DFT results

* triclinic Al4GaN3As2 [P1, No. 1]: HSE06 average nearest-neighbor distance around Al (CN = 2) 1.932 angstrom